First-principles data

## LaNiCuSi2 (P4/nmm)
DFT-r2SCAN results
volume: 16.5 Å³/atom

## Ni2GeO4 (nickel germanate) (Fd-3m)
r²SCAN+U results
nearest neighbours (Ge–O): 1.78 Å
nearest neighbours (Ni–O): 2.06 Å

## AlN (aluminum nitride), O_N defect
DFT-HSE06 results
net spin moment (charge +1): 0 μB
net spin moment (charge -1): 0 μB

## CaAgSbTe3 (P2_1/m), Dy_Ca defect, in the growth limit that most favours this defect
r²SCAN+rVV10 with HSE06 band edges results
formation energy with Fermi level at valence band top (charge +1): -0.25 eV
formation energy with Fermi level at valence band top (charge -1): 1.79 eV

## AgAlSeS (Cc), self-localized electron
DFT-r2SCAN results
remark: no self-trapped carrier was found
trapping energy: 0.00 eV

## ThNI (thorium nitride iodide) (P4/nmm), C_N defect
r²SCAN+rVV10 with HSE06 band edges results
remark: further charges may be stable
transition level above valence band (+3/-1): 1.43 eV
transition level below conduction band (+3/-1): 2.29 eV

## Ge7Si25 (P1), (02-3) surface, ending in Ge5Si11 over Ge2Si14, from the bulk band edges
DFT-HSE06 results
ionization energy: 5.17 eV

## Sr2InTaO6 (P2_1/c), Sr_In defect
r²SCAN with HSE06 band edges results
remark: further charges may be stable
zero phonon line (electron capture at charge 0): 4.72 eV
relaxation energy (electron capture at charge 0): 1.50 eV
mean phonon energy (electron capture at charge 0): 53 meV
lower bound on the Huang Rhys factor (electron capture at charge 0): 28.2
classical barrier to nonradiative capture (electron capture at charge 0): 1.72 eV
emission peak if radiative (electron capture at charge 0): 3.21 eV